Simulation summary

When cubic perovskite TiSrO3 (initial space group: Pm-3m) is calculated with rigid-ion Morse (force field), the energy relative to the P4mm structure is 0.00 meV/atom.